Computed values

Y4RuCo (I422), cell parameters taken from Sc4RuCo by DFT (r2SCAN) → nearest-neighbor distance averaged over all atoms 2.739 Å, average Y-site bond length (4 nearest neighbors) 2.739 Å
Ga3Al2As4Sb (R3m) by DFT (r2SCAN) → reciprocal of the direction-averaged inverse hole effective mass 0.174 m₀
YScIn2N4 (I4/mmm), at 8 gigapascals by PET-OMat-S+D3(BJ) (machine-learned potential) → average volume per atom 12.3 Å³ per atom
Cu2Al2SeTe3 (C2) by DFT (r2SCAN) → heat of formation -0.49 eV per atom
HfPt6Si4 (P-6m2) by DFT (PBEsol) → heat of formation -0.78 eV per atom
Cd4STe3 (Pmn21) by optPBE-vdW → heat of formation -0.49 eV per atom
AgAlSiTe3Se (P1) by DFT (PBEsol) → mean clamped-ion dielectric constant 9.939, zero-frequency electronic refractive index (directional average) 3.153
Ga2AlPAs2 (I-4m2), -0.8% isotropic strain within the (001) plane by hybrid DFT (HSE06) → theoretical bandgap 2.09 eV
MgAl2Se4 (I-42m) by DFT (r2SCAN) → average volume per atom 25.3 Å³ per atom
Nb3Al (P4/mmm) by r2SCAN+rVV10 → electronic density of states near the Fermi level (within about 0.4 eV) 0.659 states/eV per atom
La2PdCuGe2 (P-6m2), at 3 gigapascals by DFT (r2SCAN) → lowest zone-centre optic mode frequency (negative when imaginary) 32.94 cm⁻¹
K3RbMgAs2 (R3m) by DFT (PBEsol) → reciprocal of the direction-averaged inverse hole effective mass 1.915 m₀, Voigt–Reuss–Hill shear modulus 6.96 GPa, polycrystalline Young's modulus (Hill) 18.00 GPa, stiffness matrix element C11 26.10 GPa, stiffness matrix element C12 9.41 GPa
Ba2Ga2TaNbO10 (P-1), +2.4% biaxial strain in (001), no Poisson relaxation by DFT (PBEsol) (remark: without LO-TO splitting) → highest phonon wavenumber at q = 0 (without LO–TO splitting) 846 cm⁻¹
WV3C4 (Pmm2) by DFT (PBEsol) → heat of formation -0.16 eV per atom
SnReS2Se2 (P-6m2) by hybrid DFT (HSE06) → theoretical bandgap 0.00 eV
SrBaNI (P63mc) by DFT (PBEsol) (remark: without LO-TO splitting) → highest phonon wavenumber at q = 0 (without LO–TO splitting) 402 cm⁻¹
RaSr2Se3 (P-3m1) by HSE06+BSE → RI at 589 nm (incl. excitons) 2.566
WRuAg2 (Amm2) by DFT (PBEsol) → Debye temperature Θ_D from the average sound velocity 284.9 K
In2SnS (I-42d), under uniaxial strain of +2.25% in the [110] direction, other dimensions fixed by DFT (r2SCAN) → nearest-neighbor distance averaged over all atoms 2.708 Å, minimum distance from S to its nearest neighbors 2.679 Å, d_max from S to its first coordination shell 2.694 Å
In4Ga2As3PSb2 (P1) by r2SCAN+D3(BJ) → average volume per atom 27.6 Å³ per atom
HfNi4Cu (F-43m), cell parameters taken from TaNi4Cu by DFT (r2SCAN) → electron-phonon interaction constant lambda 0.171, electron mean free path (EMFP) at 300 K 9.472 nm
LaAsTe (P4/nmm) by hybrid DFT (HSE06) → theoretical bandgap 0.00 eV
AsF4 (P1), at 6 gigapascals by MACE-MPA-0+D3(BJ) (machine-learned potential) (remark: without LO-TO splitting) → highest phonon wavenumber at q = 0 (without LO–TO splitting) 731 cm⁻¹
Tl6Si5 (R-3c) by DFT (r2SCAN) → electronic density of states near the Fermi level (within about 0.4 eV) 0.249 states/eV per atom